DFT results

An O atom (bonded to 2 In and 2 Zn; 2.62 Å from the defect) at an O vacancy holding one H (charge -1; as H on metal; the missing O was bonded to 3 In and 1 Zn; nearest metals In at 1.9 Å, In at 2.2 Å, In at 2.2 Å, In at 2.4 Å and Zn at 2.9 Å) in amorphous indium gallium zinc oxide with an atomic ratio of In:Ga:Zn = 4:2:3 was studied in LAK on r2SCAN geometries (remark: such values missed their lab check; a learned potential made the glass; it may ionize in a larger cell; metals trap two of the electrons, and in HSE06 such forms are almost never as stable as charge +1), where its C_Q (e²qQ/h) of ¹⁷O equals 2.69 MHz. Within LAK on r2SCAN geometries, an O atom (bonded to 2 In and 1 Ga; 3.28 Å from the defect) at an O vacancy holding one H (charge -1; as H on metal; the missing O was bonded to 1 In, 1 Ga and 1 Zn; nearest metals Zn at 1.6 Å, In at 2.0 Å, Ga at 2.5 Å, Zn at 3.1 Å and Zn at 3.5 Å) in amorphous phase of InGaZnO4 (270 K/ps quench) (remark: such values missed their lab check; a learned potential made the glass; it may ionize in a larger cell; metals trap two of the electrons, and in HSE06 such forms are almost never as stable as charge +1; includes a lasting rearrangement of the glass) is found to have a C_Q (e²qQ/h) of ¹⁷O of 3.88 MHz. Within HSE06 on r2SCAN geometries, an O atom (bonded to 3 Ga; 3.89 Å from the defect) at interstitial H (charge -1; as a hydroxyl; nearest metals Ga at 2.2 Å, Ga at 2.7 Å, Ga at 3.0 Å, Ga at 3.2 Å and Ga at 3.3 Å) in amorphous Ga2O3 (remark: such values missed their lab check; a learned potential made the glass; metals trap two of the electrons, and in HSE06 such forms are almost never as stable as charge +1; includes a lasting rearrangement of the glass) is found to have a C_Q (e²qQ/h) of ¹⁷O of 5.45 MHz. An O atom (bonded to 2 In, 1 Ga and 1 Zn; 3.46 Å from the defect) at interstitial H (charge -1; as a hydroxyl; nearest metals Zn at 2.4 Å, Zn at 2.5 Å, In at 2.5 Å, In at 2.9 Å and In at 3.3 Å) in amorphous indium gallium zinc oxide with an atomic ratio of In:Ga:Zn = 5:1:3 was studied in LAK on r2SCAN geometries (remark: such values missed their lab check; a learned potential made the glass; it may ionize in a larger cell; metals trap two of the electrons, and in HSE06 such forms are almost never as stable as charge +1; includes a lasting rearrangement of the glass), where its C_Q (e²qQ/h) of ¹⁷O equals 2.23 MHz. Within LAK on r2SCAN geometries, an O atom (bonded to 1 Ga and 2 Zn; 3.62 Å from the defect) at interstitial H (charge -1; as a hydroxyl; nearest metals Zn at 2.3 Å, Zn at 2.4 Å, Ga at 2.4 Å, Zn at 2.7 Å and Zn at 2.9 Å) in amorphous In-Ga-Zn oxide (In:Ga:Zn = 1:3:6) (remark: such values missed their lab check; a learned potential made the glass; metals trap two of the electrons, and in HSE06 such forms are almost never as stable as charge +1) is found to have a C_Q (e²qQ/h) of ¹⁷O of 5.17 MHz. An O atom (bonded to 1 Ga and 2 Zn; 2.67 Å from the defect) at interstitial H (charge -1; as H on metal; nearest metals Zn at 1.6 Å, Zn at 1.9 Å, Ga at 2.2 Å, Ga at 3.0 Å and Ga at 3.1 Å) in amorphous gallium zinc oxide with an atomic Ga:Zn ratio of 1:1 was studied in LAK on r2SCAN geometries (remark: such values missed their lab check; a learned potential made the glass; usually not the lowest form at this charge), where its C_Q (e²qQ/h) of ¹⁷O equals 5.19 MHz. Within r2SCAN, an O atom (bonded to 1 In and 3 Zn; 3.02 Å from the defect) at an O vacancy holding one H (charge -1; as H on metal; the missing O was bonded to 3 In and 1 Zn; nearest metals In at 1.7 Å, Zn at 2.0 Å, Zn at 2.2 Å, Zn at 2.7 Å and Zn at 3.0 Å) in amorphous indium zinc oxide with an atomic In:Zn ratio of 1:3 (remark: such values missed their lab check; a learned potential made the glass; it may ionize in a larger cell; metals trap two of the electrons, and in HSE06 such forms are almost never as stable as charge +1) is found to have a C_Q (e²qQ/h) of ¹⁷O of -2.36 MHz and an electric-field-gradient (EFG) asymmetry η of 0.34. An O atom (bonded to 3 In and 1 Ga; 3.55 Å from the defect) at interstitial H (charge -1; as H on metal; nearest metals In at 1.8 Å, In at 2.3 Å, Zn at 2.4 Å, Zn at 3.0 Å and Zn at 3.1 Å) in amorphous indium gallium zinc oxide with an atomic ratio of In:Ga:Zn = 2:1:1 was studied in LAK on r2SCAN geometries (remark: such values missed their lab check; a learned potential made the glass; usually not the lowest form at this charge), where its C_Q (e²qQ/h) of ¹⁷O equals 3.06 MHz.